{"compound": "tetragonal cesium superoxide", "space_group": "No. 139", "method": "HSE06+D3", "spin moment at the O site [μ_B]": 0.30}
{"compound": "tetragonal KO2", "space_group": "I4/mmm", "method": "r2SCAN+rVV10", "spin moment at the O site [μ_B]": 0.33}